Simulation summary

Q: What does BEEF-vdW on rev-vdW-DF2 geometries give for an ordered monolayer of the amine C12H27N (R-NH2 → RNH2*, R = dodecyl) on adsorbate-free Ru(10-10) surface (remark: not checked against measurements; a small difference, which magnifies errors)?
A: The grafting energy per additional molecule between grafting densities of 3.49 and 4.36 nm⁻² (negative = favourable) is -1.8 eV.

Task: estimate the RPBE on r2SCAN geometries result for the recoil ejection of MoCl from the surface of initially clean Mo(110) with 4.8 Cl atoms added per nm² (collective kick of the MoCl unit (shared ligands in) along the surface normal, outward, 10 Mo–Mo, 1 Mo–Cl and 2 Cl–Mo bonds to the surface, Mo at −1.82 Å relative to the highest atom, 0.84 nm² cell, 0 K) (remark: the same calculation in r2SCAN missed its lab check on differences between elements' cohesive energies).
Answer: frozen-geometry removal energy E_rem of neutral MoCl 7.36 eV

Q: What does r2SCAN give for a Ga atom (bonded to 4 O at 1.81 to 1.86 Å) in amorphous In-Ga oxide (In:Ga = 1:2) (defect-free, quenched sample 7) (remark: such values missed their lab check; a learned potential made the glass; the sign means little, as η is near 1)?
A: The nuclear quadrupole coupling constant C_Q of ⁷¹Ga is -11.5 MHz and the quadrupolar asymmetry is 0.99.

Q: What does r2SCAN give for the Si–Y complex (Si_Hf–Y_Hf) in hafnon (HfSiO4) (charge -1, Cs symmetry, local vibrational mode: the only one, mostly of atoms other than the defect's Si, in a phonon gap) (remark: its lab check passed, but had no case like this)?
A: The harmonic wavenumber ν̃ is 736 cm-1, the harmonic mode frequency ω (96-site supercell, Brillouin zone sampled at one point) is 758 cm-1, the harmonic frequency with the defect's ²⁸Si replaced by ³⁰Si is 735 cm-1 and the ω_harm (¹⁶O→¹⁸O, one O at 1.73 Å from defect Si) is 713 cm-1.